Simulation summary

compound	case	method	remark	result
pair of neutral In and Lu atoms in vacuum	zero of energy at infinitely separated atoms, lowest electronic state obtained	scalar-relativistic CCSD(T)	not checked against measurements	interatomic potential at 1.6 Å 23.21 eV; interatomic potential at 1.8 Å 10.64 eV; interatomic potential at 2 Å 4.464 eV; interatomic potential at 2.2 Å 1.261 eV; interatomic potential at 2.4 Å -0.378 eV; interatomic potential at 2.6 Å -1.147 eV
an isolated pair of neutral Zn and Lu atoms	lowest electronic state found, relative to the separate atoms	scalar-relativistic MP2	not checked against measurements	interatomic potential at 0.9 Å 247.9 eV; interatomic potential at 1 Å 153.1 eV; interatomic potential at 1.1 Å 96.55 eV; interatomic potential at 1.2 Å 61.59 eV; interatomic potential at 1.3 Å 39.91 eV; interatomic potential at 1.4 Å 26.38 eV
an isolated pair of neutral K and Cu atoms	lowest electronic state found, relative to the separate atoms	scalar-relativistic LDA	not checked against measurements	interatomic potential at 1.1 Å 43.87 eV; interatomic potential at 1.2 Å 27.41 eV; interatomic potential at 1.3 Å 16.81 eV; interatomic potential at 1.4 Å 10.09 eV; interatomic potential at 1.5 Å 5.850 eV; interatomic potential at 1.6 Å 3.176 eV
pair of neutral Li and K atoms in vacuum	zero of energy at infinitely separated atoms, lowest electronic state obtained	scalar-relativistic r²SCAN	not checked against measurements	interatomic potential at 0.25 Å 952.0 eV; interatomic potential at 0.3 Å 656.2 eV; interatomic potential at 0.35 Å 463.1 eV; interatomic potential at 0.4 Å 334.5 eV; interatomic potential at 0.45 Å 247.5 eV; interatomic potential at 0.5 Å 188.0 eV
pair of neutral Cr and Br atoms in vacuum	zero of energy at infinitely separated atoms, lowest electronic state obtained	scalar-relativistic PBE0	not checked against measurements	interatomic potential at 0.25 Å 8852.7 eV; interatomic potential at 0.3 Å 5794.1 eV; interatomic potential at 0.35 Å 4002.1 eV; interatomic potential at 0.4 Å 2718.9 eV; interatomic potential at 0.45 Å 1902.9 eV; interatomic potential at 0.5 Å 1376.8 eV
pair of neutral P and Cu atoms in vacuum	zero of energy at infinitely separated atoms, lowest electronic state obtained	scalar-relativistic Hartree-Fock	not checked against measurements	interatomic potential at 1.1 Å 37.04 eV; interatomic potential at 1.2 Å 24.41 eV; interatomic potential at 1.3 Å 16.17 eV; interatomic potential at 1.4 Å 10.56 eV; interatomic potential at 1.5 Å 6.759 eV; interatomic potential at 1.6 Å 4.176 eV
an isolated pair of neutral H and Te atoms	lowest electronic state found, relative to the separate atoms	scalar-relativistic MP2	not checked against measurements	interatomic potential at 1.2 Å 0.801 eV; interatomic potential at 1.3 Å -1.007 eV; interatomic potential at 1.4 Å -2.049 eV
pair of neutral Ne and Bi atoms in vacuum	zero of energy at infinitely separated atoms, lowest electronic state obtained	scalar-relativistic MP2	not checked against measurements; lacks spin-orbit coupling, which matters here	interatomic potential at 1.5 Å 13.58 eV; interatomic potential at 1.6 Å 9.432 eV; interatomic potential at 1.8 Å 4.999 eV; interatomic potential at 2 Å 2.902 eV; interatomic potential at 2.2 Å 1.587 eV; interatomic potential at 2.4 Å 0.868 eV